DFT results

formula, method, remark, electron-phonon coupling constant λ, transport electron-phonon coupling constant λ_tr (along a), transport electron-phonon coupling constant λ_tr (along c), logarithmic average phonon energy ω_log [meV]
C40 vanadium disilicide, RPBE, not checked against measurements, 0.374, 0.374, 0.392, 31.6